Q: What does PBE0-D3(BJ) on a saddle from the learned potential OrbMol-v2 give for the abstraction ScBr3(g) + SiCl3(g) → ScBr2(g) + SiBrCl3(g) (remark: not checked against measurements; DFT didn't confirm this saddle)?
A: The transition-state electronic energy relative to the separated reactants (doublet path) is -46.4 kJ/mol.

Task: estimate the DD-r2SCAN result for Al on Si's site next to B on Si's site in 3C-SiC [F-43m] (in its lowest form at each charge) (remark: not checked against measurements).
Answer: relaxation volume (charge -1, Fermi level at the valence band top) -2.4 Å³, relaxation volume (charge -1, Fermi level at the conduction band bottom) -2.1 Å³, slope of the formation energy with tensile biaxial strain in the (001) plane (charge -1, Fermi level at the valence band top, minimum over orientations) 44 meV/%, slope of the formation energy with tensile biaxial strain in the (001) plane (charge -1, Fermi level at the valence band top, maximum over orientations) 54 meV/%, slope of the formation energy with tensile strain under uniaxial stress along [110] (charge -1, Fermi level at the valence band top, minimum over orientations) 8 meV/% and slope of the formation energy with tensile strain under uniaxial stress along [110] (charge -1, Fermi level at the valence band top, maximum over orientations) 50 meV/%

Q: What does HISS give for an O vacancy whose neighbors include 2 N in place of 2 O, near the interface of a-SiO2 on a-InGaZnO4 (within non-crystalline InGaZnO4, 0.8 Å from interface no. 1) (remark: one site in one model; involves a charge at which two N have bonded as N2 or its anion; includes a wider rearrangement of the stack; an unsure charge correction; its depth differs with its charge; the same calculation in HSE06 missed its lab check)?
A: The transition level above valence band of amorphous InGaZnO4 (+6/0) is 2.57 eV and the transition level above valence band of amorphous InGaZnO4 (+5/0) is 2.55 eV.

Task: estimate the optB86b-vdW on r2SCAN geometries result for Zr migration by the vacancy mechanism in Nb2N [P-31m] (on Nb's site, paired with a vacancy of Nb) (remark: not checked against measurements).
Answer: solute-vacancy binding energy (positive if they attract) 0.02 eV

Task: estimate the DFT (r2SCAN) result for an isolated [001] wire in vacuum, 0.64 nm in diameter, of orthorhombic Cu-Al compound Cu3Al [Pmmn] (repeat unit Al3Cu9 (12 atoms), axes chosen so that a is shorter than b) (remark: not checked against measurements; partly reconstructed from the ideal cut).
Answer: excess energy over the bulk crystal (0 K) 0.931 eV/atom and excess energy per nominal surface area (0 K) 1.99 J/m²

Q: What does RPBE//rev-vdW-DF2 give for the reaction CH3CH2I* → CH2CH2I* + H* on Ru(0001) precovered with 1.9 (Cp) per nm² (1.59 nm² cell) (remark: the saddle is mainly another motion than the bond's breaking; a reactant or product has no intact minimum; further bonds break past the saddle)?
A: The activation barrier from the adsorbed reactant is 0.23 eV.

Task: estimate the HSE06-D3(BJ)//r2SCAN+rVV10 result for the etch step (*Si)2(*SiCl)SnCl + Cl(g) → Sn-Cl-Si, with the radical bridging the two atoms whose bond has parted (Cl• breaking the Sn-Si back bond, from the Sn side; Sn in place of the reacting Si atom) on Si(100)-(2×1), with one Cl on each dimer atom (1.18 nm² cell) (remark: not checked against measurements; other bonds change too; without the halogen atom's spin-orbit coupling).
Answer: reaction energy (from the separated reactants to the product) -1.13 eV

Q: What does optB88-vdW//rev-vdW-DF2 give for HCHO* dissociation to HCO* + H* on CH2CHCH2/Ir(111) with 2.9 CH2CHCH2 species/nm² (1.03 nm² of surface per periodic cell) (remark: the same calculation in rev-vdW-DF2 missed its lab check on clean surfaces' barriers; any barrier to entering the layer is left out; the saddle is mainly another motion than the bond's breaking)?
A: The energy of the transition state relative to the gas-phase reactant is -0.83 eV.

Task: estimate the DFT-PBEsol result for randomly placed Hf atoms on Si sites in NiSi [Pnma] (3.1 per 100 lattice sites, or 6% of the Si sites) (remark: many defects may have changed form on relaxing).
Answer: density of states at the Fermi level 0.30 states/(eV atom)

Q: What does ωB97M-V/SMD//B3LYP-D4 give for the third intermediate in the aqueous cleavage of the Ta-O bond of TaO(OH)2-OTaO(OH)2 (a cluster model of Ta2O5) by HO2⁻ (keeping its O-O bond) (3 further explicit waters, etchant at 1 mol/L, a path on which the metal first binds the new group; at this point: with the bond whole and a new group other than water on the metal)?
A: The Ta-O Wiberg bond order (bond to the leaving group) is 0.86.

Q: What does rev-vdW-DF2 give for SiH3CH3 on CH3-precovered (7.6 nm⁻²) Ni-terminated δ-Ni2Si(100), b<a<c (1.05 nm² of surface per periodic cell) (remark: this method missed its lab check on clean surfaces)?
A: The adsorption energy (negative if bound) is -0.24 eV.

Q: What does DFT (r2SCAN) give for an extra Ag atom in amorphous HfO2 (charge -1, Fermi level at mid-gap, mean over cells' lowest sites) (remark: not checked against measurements; a learned potential made the glass; an electronic state is unsure; the glass settled further in some cells)?
A: The solution energy (against bulk Ag) is 3.23 eV and the solution energy (against a free Ag atom) is 0.36 eV.

Task: estimate the PBE0-D3(BJ)//ωB97X-D3(BJ) result for the gas-phase reaction Mo(N(CH3)2)4 + cyclo[NHSiH2NHSiH2] → Mo(NHSiH2NHSiH2N(CH3)2)(N(CH3)2)3 (second reactant: a molecular model of a silazane ring of two Si; surface modeled: silicon nitride) (remark: not checked against measurements; a structure keeps a stray imaginary mode).
Answer: reaction enthalpy at 298 K -100.0 kJ/mol

Q: What does rev-vdW-DF2 give for the band of the antisymmetric Ge-O stretch of OH bonded to Ge (one mode per cell) at the reacting site after the step Ge-O-H* + HfCl4 → Ge-O-HfCl3* + HCl (earlier: GeCl4 binds at O-H and loses Cl as HCl, then H2O replaces the grafted group's Cl with OH, releasing HCl (three times)) on α-cristobalite SiO2(101) surface with 4.9 single silanol groups per nm² (cell covering 1.6 square nanometres) (remark: not checked against measurements; the product may have lower forms)?
A: The infrared intensity (per cell, field normal to the surface) is 24 km/mol.

Q: What does r2SCAN+rVV10 give for the reaction Si-C + CH3OH → Si-OCH3 + H-C of one molecule with one Si-C bond in non-crystalline SiC hydrogenated to 42 at.% H (cell formula Si40C44H60) (at one 1.88 Å bond picked as typical, with the attacked Si bonded to 3 C and 1 Si, and the leaving C to 2 H and 2 Si at angles of 101°, 113° and 116° to the bond) (remark: not checked against measurements; the glass is a bond-switching model)?
A: The energy of the molecule beside the bond before it reacts (relative to the free gas and the empty glass) is -0.05 eV.

Q: What does harmonic transition-state theory on RPBE//rev-vdW-DF2 give for the reaction Al(N(CH3)2)3* → Al(N(CH3)2)2* + N(CH3)2* on Al-terminated RuAl(100) precovered with 1.9 tmm per nm² (1.61 nm² cell, tmm: trimethylenemethane) (remark: may be too fast, as any rise to the separated fragments isn't counted)?
A: The log10 of the reaction probability per collision from the gas (300 °C, if the layer doesn't block it) is -16.5.